Simulation summary

Compound	Functional	Remark	Reaction threshold energy from thermochemistry at 0 K [eV]
gas-phase dissociative ionization e⁻ + SiMe3Et → SiMe3 + C2H5⁺ + 2 e⁻	CCSD(T)//ωB97X-D3(BJ)	not checked against measurements	11.87
dissociative electron ionisation of an isolated SiCl(NCO) molecule giving neutral Si(NCO), Cl⁺ and 2 outgoing electrons	CCSD(T)//ωB97X-D3(BJ)	not checked against measurements	17.32
the gas-phase ion-pair formation e⁻ + MoCl2(NH2) → MoCl(NH2)⁺ + Cl⁻ + e⁻	r²SCAN-D4//ωB97X-D3(BJ)	not checked against measurements	8.27
Cl-loss channel forming MoO2H⁻ in DEA to gaseous MoO2HCl	PBE0-D3(BJ)//ωB97X-D3(BJ)	not checked against measurements	2.22
gas-phase dissociative ionization e⁻ + AlMe(OMe)2 → Al(OMe)2⁺ + CH3 + 2 e⁻	r²SCAN-D4//ωB97X-D3(BJ)	not checked against measurements	10.30
dissociative electron ionisation of an isolated GeOCl molecule giving neutral GeO, Cl⁺ and 2 outgoing electrons	ωB97M-V//ωB97X-D3(BJ)	not checked against measurements	14.37
gas-phase ion-pair formation e⁻ + TiCp(OMe)2 → Ti(OMe)2⁺ + Cp⁻ + e⁻	B2GP-PLYP-D3(BJ)//ωB97X-D3(BJ)	not checked against measurements	8.59
the gas-phase dissociative electron attachment e⁻ + GeCl(NH2) → Ge(NH2) + Cl⁻	PBE0-D3(BJ)//ωB97X-D3(BJ)	not checked against measurements	0.65